First-principles data

Task: estimate the r2SCAN+rVV10 result for zinc and hafnium co-doped AlN, rocksalt phase, at 8.33% and 8.33% of the cation sites, respectively (zero pressure, one Al₄₀Zn₄Hf₄N₄₈ SQS).
Answer: mean Bader charge of Al 2.54 e, mean Bader charge of Hf 2.41 e, mean Bader charge of Zn 1.20 e and mean Bader charge of N -2.42 e

Q: What does r2SCAN+rVV10 give for Hf-doped wurtzite AlN with Hf on 6.25% of cation sites and charge-compensating vacancies on 2.08% of cation sites ((0001) thin film under -2% biaxial strain, one quasirandom Al₄₄Hf₃N₄₈ supercell)?
A: The mean Bader charge of Al is 2.50 e, the mean Bader charge of Hf is 2.33 e and the mean Bader charge of N is -2.44 e.

Task: estimate the r2SCAN+rVV10 result for charge-compensated Al/Gd co-doped polar orthorhombic ZrO₂ (Pca2_1) with Al on 3.12% and Gd on 3.12% of cation sites and vacancies on 1.56% of O sites (zero pressure, one Zr₃₀AlGdO₆₃ SQS).
Answer: mean Bader charge of Al 2.58 e, mean Bader charge of Zr 2.69 e, mean Bader charge of Gd 2.21 e and mean Bader charge of O -1.36 e

Task: estimate the r2SCAN+rVV10 result for wurtzite Al₀.₇₅Sc₀.₂₅N:Mg (18.8% of cation sites) with compensating N vacancies (6.25% of N sites) (zero pressure, one Al₂₇Sc₁₂Mg₉N₄₅ SQS).
Answer: mean Bader charge of Al 2.49 e, mean Bader charge of Mg 1.68 e, mean Bader charge of Sc 1.88 e and mean Bader charge of N -2.33 e

Task: estimate the r2SCAN+rVV10 result for aluminum and tantalum co-doped ZrO₂, monoclinic P21/c polymorph, 3.12% and 3.12% of cation sites respectively (zero pressure, one Zr₃₀AlTaO₆₄ SQS).
Answer: mean Bader charge of Al 2.60 e, mean Bader charge of Zr 2.68 e, mean Bader charge of Ta 3.03 e and mean Bader charge of O -1.34 e

Task: estimate the r2SCAN+rVV10 result for sphalerite-type AlN with Mg and Ti occupying 16.7% and 16.7% of the cation sublattice, respectively (zero pressure, one Al₃₂Mg₈Ti₈N₄₈ SQS).
Answer: mean Bader charge of Al 2.49 e, mean Bader charge of Ti 2.02 e, mean Bader charge of Mg 1.69 e and mean Bader charge of N -2.28 e

Q: What does r2SCAN+rVV10 give for zincblende AlN with 33.3% Er cation substitution (zero pressure, one Al₃₂Er₁₆N₄₈ SQS)?
A: The mean Bader charge of Al is 2.48 e, the mean Bader charge of Er is 1.87 e and the mean Bader charge of N is -2.27 e.

Task: estimate the r2SCAN+rVV10 result for layered hexagonal (held flat) Al0.67Sc0.33N with Mg on 4.17% of the cation sites and O on 4.17% of the anion sites (stress-free, one quasi-random Al30Sc16Mg2N46O2 cell).
Answer: mean Bader charge of Al 2.51 e, mean Bader charge of Sc 1.88 e, mean Bader charge of Mg 1.71 e, mean Bader charge of N -2.30 e and mean Bader charge of O -1.61 e

Task: estimate the r2SCAN+rVV10 result for layered hexagonal AlN doped with 8.33 cat% La, held flat (zero pressure, one Al₄₄La₄N₄₈ SQS).
Answer: mean Bader charge of Al 2.51 e, mean Bader charge of La 1.78 e and mean Bader charge of N -2.45 e

Q: What does r2SCAN+rVV10 give for wurtzite-type AlN with scandium substituted on 8.33% of the cation sites (zero pressure, one Al₄₄Sc₄N₄₈ SQS)?
A: The mean Bader charge of Al is 2.50 e, the mean Bader charge of Sc is 1.89 e and the mean Bader charge of N is -2.45 e.

Q: What does r2SCAN+rVV10 give for zinc blende AlN with Mg on 12.5% of the cation sites and Zr on 12.5% of the cation sites (stress-free, one quasi-random Al36Mg6Zr6N48 cell)?
A: The mean Bader charge of Al is 2.49 e, the mean Bader charge of Zr is 2.25 e, the mean Bader charge of Mg is 1.69 e and the mean Bader charge of N is -2.36 e.

Task: estimate the r2SCAN+rVV10 result for HfO₂ (monoclinic, P21/c) with an overall Al cation-site occupancy of 6.25%, a compensating O-site vacancy fraction of 1.56% and dopants filling in sequence consecutive cation planes parallel to the polar phase's ac plane (unstrained Hf₃₀Al₂O₆₃ supercell).
Answer: mean Bader charge of Al 2.59 e, mean Bader charge of Hf 2.72 e and mean Bader charge of O -1.38 e

Q: What does r2SCAN+rVV10 give for layered hexagonal (held flat) AlN with B on 4.17% of the cation sites (clamped to the wurtzite phase's (0001) plane at -2% biaxial strain, one quasi-random Al46B2N48 cell)?
A: The mean Bader charge of Al is 2.52 e, the mean Bader charge of B is 2.32 e and the mean Bader charge of N is -2.52 e.

Q: What does r2SCAN+rVV10 give for zinc and titanium co-doped AlN, rocksalt phase, at 4.17% and 4.17% of the cation sites, respectively (zero pressure, one Al₄₄Zn₂Ti₂N₄₈ SQS)?
A: The mean Bader charge of Al is 2.54 e, the mean Bader charge of Ti is 2.12 e, the mean Bader charge of Zn is 1.22 e and the mean Bader charge of N is -2.47 e.

Q: What does r2SCAN+rVV10 give for wurtzite AlN alloyed with Sr and Si at 4.17% and 4.17% of the cation sites, respectively (zero pressure, one Al₄₄Sr₂Si₂N₄₈ SQS)?
A: The mean Bader charge of Al is 2.50 e, the mean Bader charge of Sr is 1.40 e, the mean Bader charge of Si is 3.15 e and the mean Bader charge of N is -2.48 e.

Task: estimate the r2SCAN+rVV10 result for AlN, layered hexagonal structure, planar layers (constrained) (lattice-matched in plane to wurtzite (0001), biaxially strained by -1%).
Answer: mean Bader charge of Al 2.53 e and mean Bader charge of N -2.53 e

Q: What does r2SCAN+rVV10 give for 12.5 cat.% Al + 6.25 cat.% Ce co-doped tetragonal Hf₀.₅Zr₀.₅O₂ (P42/nmc) with compensating O vacancies on 3.12% of O sites (zero pressure, one Hf₁₃Zr₁₃Al₄Ce₂O₆₂ SQS) (remark: the tetragonal cell is distorted, and is tetragonal only on average)?
A: The mean Bader charge of Al is 2.58 e, the mean Bader charge of Hf is 2.73 e, the mean Bader charge of Zr is 2.68 e, the mean Bader charge of Ce is 2.42 e and the mean Bader charge of O is -1.38 e.

Q: What does r2SCAN+rVV10 give for Sc-doped wurtzite AlN with Sc on 16.7% of cation sites, confined to alternate (0001) planes (unstrained Al₄₀Sc₈N₄₈ supercell)?
A: The mean Bader charge of Al is 2.50 e, the mean Bader charge of Sc is 1.88 e and the mean Bader charge of N is -2.39 e.

Q: What does r2SCAN+rVV10 give for zincblende AlN with 33.3% Yb cation substitution (zero pressure, one Al₃₂Yb₁₆N₄₈ SQS)?
A: The mean Bader charge of Al is 2.48 e, the mean Bader charge of Yb is 1.89 e and the mean Bader charge of N is -2.28 e.

Q: What does r2SCAN+rVV10 give for layered hexagonal AlN doped with 16.7 cat% Y, held flat (epitaxially strained to the (0001) plane of the wurtzite phase at +3% biaxial strain, single Al₄₀Y₈N₄₈ SQS)?
A: The mean Bader charge of Al is 2.51 e, the mean Bader charge of Y is 1.95 e and the mean Bader charge of N is -2.42 e.

Task: estimate the r2SCAN+rVV10 result for layered hexagonal AlN doped with 33.3 cat% Lu, held flat (epitaxially strained to the (0001) plane of the wurtzite phase at -2% biaxial strain, single Al₃₂Lu₁₆N₄₈ SQS).
Answer: mean Bader charge of Al 2.50 e, mean Bader charge of Lu 1.90 e and mean Bader charge of N -2.30 e

Q: What does r2SCAN+rVV10 give for zinc blende AlN with Be on 2.08% of the cation sites and O on 2.08% of the anion sites (stress-free, one quasi-random Al47BeN47O cell)?
A: The mean Bader charge of Al is 2.49 e, the mean Bader charge of Be is 1.73 e, the mean Bader charge of N is -2.49 e and the mean Bader charge of O is -1.76 e.

Task: estimate the r2SCAN+rVV10 result for monoclinic ZrO₂, space group P21/c, doped with aluminum (6.25% of cation sites) and containing 1.56% compensating oxygen vacancies (in-plane cell vectors of the polar phase's (001) plane scaled by -2% biaxial strain, own orientation of lowest energy, one special quasi-random Zr₃₀Al₂O₆₃ cell).
Answer: mean Bader charge of Al 2.59 e, mean Bader charge of Zr 2.67 e and mean Bader charge of O -1.35 e

Task: estimate the r²SCAN result for a random wurtzite Al0.833In0.167N alloy.
Answer: mean Bader charge of Al 2.50 e, mean Bader charge of In 1.56 e and mean Bader charge of N -2.34 e